According to transition-state theory with Eckart tunneling on PBE0-D3(BJ)//ωB97X-D3(BJ), the gas-phase oxidative addition Pt(acac)2 + H2O → PtH(acac)2(OH) (acac: acetylacetonate) (remark: the same calculation in ωB97M-V missed its lab check on rates; may be far slower at low pressure) has a log10 k_HPL at 100 °C (k in cm³/molecule/s) of -40.1, a log10 k_HPL at 200 °C (k in cm³/molecule/s) of -34.4, a log10 k_HPL at 300 °C (k in cm³/molecule/s) of -30.6 and a log10 k_HPL at 400 °C (k in cm³/molecule/s) of -27.9.

According to transition-state theory with Eckart tunneling on PW6B95-D3(BJ)//ωB97X-D3(BJ), the gas-phase reaction Si(CH3)3(NHSi(CH3)3) + cyclo[NHSiH2NHSiH2] → Si(CH3)3(cyclo[NSiH2NHSiH2]) + Si(CH3)3(NH2) (second reactant: a molecular model of a silazane ring of two Si; surface modeled: silicon nitride) (remark: not checked against measurements; a structure keeps a stray imaginary mode) has a log10 k_HPL at 100 °C (k in cm³/molecule/s) of -36.2, a log10 k_HPL at 200 °C (k in cm³/molecule/s) of -32.0, a log10 k_HPL at 300 °C (k in cm³/molecule/s) of -29.3 and a log10 k_HPL at 400 °C (k in cm³/molecule/s) of -27.4.

At the transition-state theory with Eckart tunneling on PBE0-D3(BJ)//ωB97X-D3(BJ) level, the gas-phase ligand exchange Cu(iPr-amd) + BH3 → CuH + BH2N(C(CH3)(NCH(CH3)2))(CH(CH3)2) (iPr-amd: N,N'-diisopropylacetamidinate) (remark: not checked against measurements; in ωB97M-V at 300 °C it's limited by collisions, so only an upper bound; overstated, as the saddle lies below the reactants; the pair may be trapped as a complex) shows a log10 k_HPL at 100 °C (k in cm³/molecule/s) of -9.2, a log10 k_HPL at 200 °C (k in cm³/molecule/s) of -9.2, a log10 k_HPL at 300 °C (k in cm³/molecule/s) of -9.1 and a log10 k_HPL at 400 °C (k in cm³/molecule/s) of -9.1.

At the transition-state theory with Eckart tunneling on ωB97M-V//ωB97X-D3(BJ) level, the protonolysis reaction TiBr4(g) + CH3OH(g) → Ti(CH3O)Br3(g) + HBr(g) (remark: this method missed its lab check on rates) shows a log10 k_HPL at 100 °C (k in cm³/molecule/s) of -16.9, a log10 k_HPL at 200 °C (k in cm³/molecule/s) of -16.2, a log10 k_HPL at 300 °C (k in cm³/molecule/s) of -15.7 and a log10 k_HPL at 400 °C (k in cm³/molecule/s) of -15.3.

At the transition-state theory with Eckart tunneling on PW6B95-D3(BJ)//ωB97X-D3(BJ) level, the bimolecular gas-phase O-transfer step from MoCl4 + N2O to MoOCl4 + N2 (remark: the same calculation in ωB97M-V missed its lab check on rates; spin-contaminated; needs a change of spin, so may be far slower) shows a log₁₀ k∞ at 100 °C (singlet PES, k∞ in cm³ molec⁻¹ s⁻¹) of -31.5, a log₁₀ k∞ at 200 °C (singlet PES, k∞ in cm³ molec⁻¹ s⁻¹) of -27.8, a log₁₀ k∞ at 300 °C (singlet PES, k∞ in cm³ molec⁻¹ s⁻¹) of -25.3 and a log₁₀ k∞ at 400 °C (singlet PES, k∞ in cm³ molec⁻¹ s⁻¹) of -23.4.

According to transition-state theory with Eckart tunneling on PW6B95-D3(BJ)//ωB97X-D3(BJ), the gas-phase reaction Hf(CH3)2Cp2 + Si(OH)(OSiH3)3 → Hf(OSi(OSiH3)3)(CH3)Cp2 + CH4 (second reactant: a molecular model of a lone silanol; surface modeled: silica) (remark: not checked against measurements; overstated, as the saddle lies below the reactants) has a log10 k_HPL at 100 °C (k in cm³/molecule/s) of -17.6, a log10 k_HPL at 200 °C (k in cm³/molecule/s) of -17.8, a log10 k_HPL at 300 °C (k in cm³/molecule/s) of -17.9 and a log10 k_HPL at 400 °C (k in cm³/molecule/s) of -17.9.

According to transition-state theory with Eckart tunneling on CCSD(T)//ωB97X-D3(BJ), the protonolysis reaction InCl3(g) + HCOOH(g) → In(HCOO)Cl2(g) + HCl(g) (remark: the same calculation in ωB97M-V missed its lab check on rates; overstated, as the saddle lies below the reactants; its basis overbinds saddles with such heavy atoms, so the barrier is probably too low) has a log10 k_HPL at 100 °C (k in cm³/molecule/s) of -12.6, a log10 k_HPL at 200 °C (k in cm³/molecule/s) of -12.9, a log10 k_HPL at 300 °C (k in cm³/molecule/s) of -13.1 and a log10 k_HPL at 400 °C (k in cm³/molecule/s) of -13.1.

At the transition-state theory with Eckart tunneling on PW6B95-D3(BJ)//ωB97X-D3(BJ) level, the gas-phase addition Nb((CH3)3CN)(N(CH3)2)3 + SiH4 → NbH(SiH3NC(CH3)3)(N(CH3)2)3 (remark: not checked against measurements; may be far slower at low pressure) shows a log10 k_HPL at 100 °C (k in cm³/molecule/s) of -22.0, a log10 k_HPL at 200 °C (k in cm³/molecule/s) of -20.4, a log10 k_HPL at 300 °C (k in cm³/molecule/s) of -19.2 and a log10 k_HPL at 400 °C (k in cm³/molecule/s) of -18.4.

According to transition-state theory with Eckart tunneling on CCSD(T)//ωB97X-D3(BJ), the protonolysis reaction RuCl4(g) + CH3OH(g) → Ru(CH3O)Cl3(g) + HCl(g) (remark: the same calculation in ωB97M-V missed its lab check on rates; a ground state's spin is unsure; its basis overbinds saddles with such heavy atoms, so the barrier is probably too low) has a log10 k_HPL at 100 °C (k in cm³/molecule/s) of -15.8, a log10 k_HPL at 200 °C (k in cm³/molecule/s) of -15.3, a log10 k_HPL at 300 °C (k in cm³/molecule/s) of -14.9 and a log10 k_HPL at 400 °C (k in cm³/molecule/s) of -14.6.

At the transition-state theory with Eckart tunneling on PW6B95-D3(BJ)//ωB97X-D3(BJ) level, the gas-phase ligand exchange SiCl4 + SiH2Cl2 → SiHCl3 + SiHCl3 (remark: not checked against measurements) shows a log10 k_HPL at 100 °C (k in cm³/molecule/s) of -38.9, a log10 k_HPL at 200 °C (k in cm³/molecule/s) of -33.8, a log10 k_HPL at 300 °C (k in cm³/molecule/s) of -30.5 and a log10 k_HPL at 400 °C (k in cm³/molecule/s) of -28.1.

At the transition-state theory with Eckart tunneling on ωB97M-V//ωB97X-D3(BJ) level, the gas-phase reaction HfCpCl3 + SiH(NH2)3 → HfHCl3 + Si(NH2)3(cyclo[CHCHCHCHCH]) (second reactant: a molecular model of a hydride on nitride; surface modeled: silicon nitride) (remark: not checked against measurements; another of the model's groups binds in the highest saddle, which may lie too low) shows a log10 k_HPL at 100 °C (k in cm³/molecule/s) of -36.2, a log10 k_HPL at 200 °C (k in cm³/molecule/s) of -32.1, a log10 k_HPL at 300 °C (k in cm³/molecule/s) of -29.5 and a log10 k_HPL at 400 °C (k in cm³/molecule/s) of -27.6.

According to transition-state theory with Eckart tunneling on PBE0-D3(BJ)//ωB97X-D3(BJ), the gas-phase addition of NH3 to MoO2Cl2 to form MoO(NH2)(OH)Cl2 (remark: not checked against measurements; may be far slower at low pressure) has a log10 k_HPL at 100 °C (k in cm³/molecule/s) of -25.9, a log10 k_HPL at 200 °C (k in cm³/molecule/s) of -23.4, a log10 k_HPL at 300 °C (k in cm³/molecule/s) of -21.6 and a log10 k_HPL at 400 °C (k in cm³/molecule/s) of -20.4.

According to transition-state theory with Eckart tunneling on ωB97M-V//ωB97X-D3(BJ), the protonolysis reaction Zn(CH3)2(g) + HCOOH(g) → Zn(HCOO)(CH3)(g) + CH4(g) (remark: this method missed its lab check on rates) has a log10 k_HPL at 100 °C (k in cm³/molecule/s) of -15.0, a log10 k_HPL at 200 °C (k in cm³/molecule/s) of -14.8, a log10 k_HPL at 300 °C (k in cm³/molecule/s) of -14.6 and a log10 k_HPL at 400 °C (k in cm³/molecule/s) of -14.5.

According to transition-state theory with Eckart tunneling on PW6B95-D3(BJ)//ωB97X-D3(BJ), the gas-phase addition reaction Rh[MeC(NMe)2](CO)2 + NH3 → RhH[MeC(NMe)2](NH2)(CO)2 (Me-amd: N,N'-dimethylacetamidinate) (remark: the same calculation in ωB97M-V missed its lab check on rates; may be far slower at low pressure) has a log10 k_HPL at 100 °C (k in cm³/molecule/s) of -39.2, a log10 k_HPL at 200 °C (k in cm³/molecule/s) of -33.8, a log10 k_HPL at 300 °C (k in cm³/molecule/s) of -30.3 and a log10 k_HPL at 400 °C (k in cm³/molecule/s) of -27.7.

According to transition-state theory with Eckart tunneling on PBE0-D3(BJ)//ωB97X-D3(BJ), the gas-phase reaction Si(CH3)3(N(CH3)2) + Si(NH2)4 → Si(CH3)3(NH2) + Si(NH2)3(N(CH3)2) (second reactant: a molecular model of an amino group; surface modeled: silicon nitride) (remark: not checked against measurements) has a log10 k_HPL at 100 °C (k in cm³/molecule/s) of -32.9, a log10 k_HPL at 200 °C (k in cm³/molecule/s) of -29.6, a log10 k_HPL at 300 °C (k in cm³/molecule/s) of -27.4 and a log10 k_HPL at 400 °C (k in cm³/molecule/s) of -25.9.

At the transition-state theory with Eckart tunneling on CCSD(T)//ωB97X-D3(BJ) level, the oxidative addition MoCl4(g) + N2H4(g) → Mo(NH2)2Cl4(g) (remark: the same calculation in ωB97M-V missed its lab check on rates; needs a change of spin, so may be far slower; may be far slower at low pressure; its basis overbinds saddles with such heavy atoms, so the barrier is probably too low) shows a base-10 logarithm of the bimolecular rate constant in cm³ molecule⁻¹ s⁻¹ for the triplet path at 100 °C in the high-pressure limit of -20.8, a base-10 logarithm of the bimolecular rate constant in cm³ molecule⁻¹ s⁻¹ for the triplet path at 200 °C in the high-pressure limit of -19.4, a base-10 logarithm of the bimolecular rate constant in cm³ molecule⁻¹ s⁻¹ for the triplet path at 300 °C in the high-pressure limit of -18.5 and a base-10 logarithm of the bimolecular rate constant in cm³ molecule⁻¹ s⁻¹ for the triplet path at 400 °C in the high-pressure limit of -17.8.

According to transition-state theory with Eckart tunneling on PW6B95-D3(BJ)//ωB97X-D3(BJ), the gas-phase protolysis MoH2Cp2 + HCOOH → MoH2(HCOO)Cp + CpH (remark: the same calculation in ωB97M-V missed its lab check on rates; needs a change of spin, so may be far slower) has a log₁₀ k∞ at 100 °C (singlet PES, k∞ in cm³ molec⁻¹ s⁻¹) of -33.9, a log₁₀ k∞ at 200 °C (singlet PES, k∞ in cm³ molec⁻¹ s⁻¹) of -29.8, a log₁₀ k∞ at 300 °C (singlet PES, k∞ in cm³ molec⁻¹ s⁻¹) of -27.1 and a log₁₀ k∞ at 400 °C (singlet PES, k∞ in cm³ molec⁻¹ s⁻¹) of -25.2.

At the transition-state theory with Eckart tunneling on CCSD(T)//ωB97X-D3(BJ) level, the homogeneous gas reaction GaF3 + SiH3 → GaF2 + SiH3F (abstraction route) (remark: this method's rates of abstraction were about tenfold off measurements; overstated, as the saddle lies below the reactants; its basis overbinds saddles with such heavy atoms, so the barrier is probably too low) shows a log10 k_HPL at 100 °C (k in cm³/molecule/s) of -9.8, a log10 k_HPL at 200 °C (k in cm³/molecule/s) of -10.3, a log10 k_HPL at 300 °C (k in cm³/molecule/s) of -10.7 and a log10 k_HPL at 400 °C (k in cm³/molecule/s) of -11.0.

According to transition-state theory with Eckart tunneling on PBE0-D3(BJ)//ωB97X-D3(BJ), the gas-phase ligand exchange Ir(MeCp)(chd) + Al(CH3)3 → Ir(CH3)(chd) + Al(MeCp)(CH3)2 (chd: 1,3-cyclohexadiene) (remark: not checked against measurements; in ωB97M-V at 300 °C it's limited by the products' separation, so only an upper bound) has a log10 k_HPL at 100 °C (k in cm³/molecule/s) of -33.2, a log10 k_HPL at 200 °C (k in cm³/molecule/s) of -28.0, a log10 k_HPL at 300 °C (k in cm³/molecule/s) of -24.6 and a log10 k_HPL at 400 °C (k in cm³/molecule/s) of -22.7.

According to transition-state theory with Eckart tunneling on ωB97M-V//ωB97X-D3(BJ), the protonolysis reaction Al(CH3)2Cl(g) + HI(g) → Al(CH3)2I(g) + HCl(g) (remark: this method missed its lab check on rates) has a log10 k_HPL at 100 °C (k in cm³/molecule/s) of -14.6, a log10 k_HPL at 200 °C (k in cm³/molecule/s) of -14.3, a log10 k_HPL at 300 °C (k in cm³/molecule/s) of -14.1 and a log10 k_HPL at 400 °C (k in cm³/molecule/s) of -13.9.

At the transition-state theory with Eckart tunneling on PW6B95-D3(BJ)//ωB97X-D3(BJ) level, the gas-phase reaction Ru(tmm)(CO)2 + SiH3NHSiH3 → RuH(N(SiH3)2)(tmm)(CO)2 (second reactant: a molecular model of an imide bridge; surface modeled: silicon nitride; tmm: trimethylenemethane) (remark: not checked against measurements; in ωB97M-V at 300 °C it's limited by the product's own Gibbs energy, so only an upper bound; the pair has a much lower bound form, so the molecule may stay on the site instead; a species has a lower, rearranged form; needs a change of spin, so may be far slower; a species is a high-lying triplet, not what would really form) shows a log₁₀ k∞ at 100 °C (singlet PES, k∞ in cm³ molec⁻¹ s⁻¹) of -38.0, a log₁₀ k∞ at 200 °C (singlet PES, k∞ in cm³ molec⁻¹ s⁻¹) of -32.9, a log₁₀ k∞ at 300 °C (singlet PES, k∞ in cm³ molec⁻¹ s⁻¹) of -29.5 and a log₁₀ k∞ at 400 °C (singlet PES, k∞ in cm³ molec⁻¹ s⁻¹) of -27.0.

According to transition-state theory with Eckart tunneling on PW6B95-D3(BJ)//ωB97X-D3(BJ), the gas-phase oxidative addition Rh(C2H4)2(acac) + HCl → RhH(C2H4)2(acac)Cl (acac: acetylacetonate) (remark: the same calculation in ωB97M-V missed its lab check on rates; may be far slower at low pressure) has a log10 k_HPL at 100 °C (k in cm³/molecule/s) of -22.5, a log10 k_HPL at 200 °C (k in cm³/molecule/s) of -20.5, a log10 k_HPL at 300 °C (k in cm³/molecule/s) of -19.1 and a log10 k_HPL at 400 °C (k in cm³/molecule/s) of -18.2.

According to transition-state theory with Eckart tunneling on PBE0-D3(BJ)//ωB97X-D3(BJ), the gas-phase reaction MoOF4 + C6H5OH → MoO(OC6H5)F3 + HF (second reactant: a molecular model of a phenolic hydroxyl; surface modeled: an oxidised carbon mask, or a resist) (remark: not checked against measurements) has a log10 k_HPL at 100 °C (k in cm³/molecule/s) of -17.9, a log10 k_HPL at 200 °C (k in cm³/molecule/s) of -17.3, a log10 k_HPL at 300 °C (k in cm³/molecule/s) of -16.9 and a log10 k_HPL at 400 °C (k in cm³/molecule/s) of -16.6.

At the transition-state theory with Eckart tunneling on ωB97M-V//ωB97X-D3(BJ) level, the ligand-exchange pathway from Si(CH3)4 + SiH2Cl2 to SiCl(CH3)3 + SiH2ClCH3 in the gas phase (remark: not checked against measurements) shows a log10 k_HPL at 100 °C (k in cm³/molecule/s) of -46.0, a log10 k_HPL at 200 °C (k in cm³/molecule/s) of -39.5, a log10 k_HPL at 300 °C (k in cm³/molecule/s) of -35.2 and a log10 k_HPL at 400 °C (k in cm³/molecule/s) of -32.1.

At the transition-state theory with Eckart tunneling on CCSD(T)//ωB97X-D3(BJ) level, the gas-phase reaction CH3CH2OH + cyclo[CH2SiH2CH2SiH2] → CH3CH2OSiH2CH2SiH2CH3 (second reactant: a molecular model of a carbosilane ring of two Si; surface modeled: a low-k organosilicate) (remark: not checked against measurements) shows a log10 k_HPL at 100 °C (k in cm³/molecule/s) of -30.1, a log10 k_HPL at 200 °C (k in cm³/molecule/s) of -26.8, a log10 k_HPL at 300 °C (k in cm³/molecule/s) of -24.6 and a log10 k_HPL at 400 °C (k in cm³/molecule/s) of -23.1.

According to transition-state theory with Eckart tunneling on r2SCAN-D4//ωB97X-D3(BJ), the gas-phase ligand exchange SnCl4 + SiH3N(CH3)2 → Sn(N(CH3)2)Cl3 + SiH3Cl (remark: not checked against measurements) has a log10 k_HPL at 100 °C (k in cm³/molecule/s) of -20.2, a log10 k_HPL at 200 °C (k in cm³/molecule/s) of -19.2, a log10 k_HPL at 300 °C (k in cm³/molecule/s) of -18.6 and a log10 k_HPL at 400 °C (k in cm³/molecule/s) of -18.1.

According to transition-state theory with Eckart tunneling on PBE0-D3(BJ)//ωB97X-D3(BJ), the homogeneous gas reaction SiH(CH3)3 + OH → Si(CH3)3 + H2O (abstraction route) (remark: overstated, as the saddle lies below the reactants) has a log10 k_HPL at 100 °C (k in cm³/molecule/s) of -10.4, a log10 k_HPL at 200 °C (k in cm³/molecule/s) of -10.6, a log10 k_HPL at 300 °C (k in cm³/molecule/s) of -10.7 and a log10 k_HPL at 400 °C (k in cm³/molecule/s) of -10.7.

At the transition-state theory with Eckart tunneling on PW6B95-D3(BJ)//ωB97X-D3(BJ) level, the gas-phase silylation RhCl(CO)2 + SiH2Cl2 → Rh(SiHCl2)(CO)2 + HCl (remark: not checked against measurements; a lower saddle may exist) shows a log10 k_HPL at 100 °C (k in cm³/molecule/s) of -15.4, a log10 k_HPL at 200 °C (k in cm³/molecule/s) of -15.2, a log10 k_HPL at 300 °C (k in cm³/molecule/s) of -15.1 and a log10 k_HPL at 400 °C (k in cm³/molecule/s) of -15.0.

According to transition-state theory with Eckart tunneling on ωB97M-V//ωB97X-D3(BJ), the gas-phase protolysis Ir(EtCp)(chd) + HCl → Ir(chd)Cl + EtCpH (EtCpH: 1-ethylcyclopentadiene, chd: 1,3-cyclohexadiene) (remark: this method missed its lab check on rates) has a log10 k_HPL at 100 °C (k in cm³/molecule/s) of -30.2, a log10 k_HPL at 200 °C (k in cm³/molecule/s) of -26.6, a log10 k_HPL at 300 °C (k in cm³/molecule/s) of -24.3 and a log10 k_HPL at 400 °C (k in cm³/molecule/s) of -22.7.

At the transition-state theory with Eckart tunneling on PBE0-D3(BJ)//ωB97X-D3(BJ) level, the gas-phase protolysis Rh(Me-amd)(CO)2 + HCOOH → Rh(HCOO)(CO)2 + HMe-amd (HMe-amd: N,N'-dimethylacetamidine, Me-amd: N,N'-dimethylacetamidinate) (remark: the same calculation in ωB97M-V missed its lab check on rates; overstated, as the saddle lies below the reactants) shows a log10 k_HPL at 100 °C (k in cm³/molecule/s) of -16.4, a log10 k_HPL at 200 °C (k in cm³/molecule/s) of -16.2, a log10 k_HPL at 300 °C (k in cm³/molecule/s) of -16.1 and a log10 k_HPL at 400 °C (k in cm³/molecule/s) of -16.0.

At the transition-state theory with Eckart tunneling on PW6B95-D3(BJ)//ωB97X-D3(BJ) (ωB97X-V for some structures) level, the gas-phase oxidative addition Ru(C6H6) + H2O → RuH(C6H6)(OH) (remark: the same calculation in ωB97M-V missed its lab check on rates; needs a change of spin, so may be far slower; may be far slower at low pressure) shows a log₁₀ k∞ at 100 °C (singlet PES, k∞ in cm³ molec⁻¹ s⁻¹) of -17.1, a log₁₀ k∞ at 200 °C (singlet PES, k∞ in cm³ molec⁻¹ s⁻¹) of -16.3, a log₁₀ k∞ at 300 °C (singlet PES, k∞ in cm³ molec⁻¹ s⁻¹) of -15.7 and a log₁₀ k∞ at 400 °C (singlet PES, k∞ in cm³ molec⁻¹ s⁻¹) of -15.2.

According to transition-state theory with Eckart tunneling on PBE0-D3(BJ)//ωB97X-D3(BJ), the gas-phase reaction MoH2Cp2 + HOSiH2OSiH2OH → MoH(OSiH2OSiH2OH)Cp2 + H2 (path: proton relay through the neighboring OH; second reactant: a molecular model of a pair of neighbouring silanols; surface modeled: silica) (remark: not checked against measurements; the direct proton transfer may be lower) has a log10 k_HPL at 100 °C (k in cm³/molecule/s) of -38.0, a log10 k_HPL at 200 °C (k in cm³/molecule/s) of -33.4, a log10 k_HPL at 300 °C (k in cm³/molecule/s) of -30.4 and a log10 k_HPL at 400 °C (k in cm³/molecule/s) of -28.3.